Within MS2, Al6GaBAs8 in P3m1 (remark: doubtful: it includes the strain energy of another functional's geometry) is found to have a ΔE$_{mix}$ vs. P3m1 Al$_3$GaAs$_4$ and P3m1 Al$_3$BAs$_4$ of 10.07 meV atom⁻¹.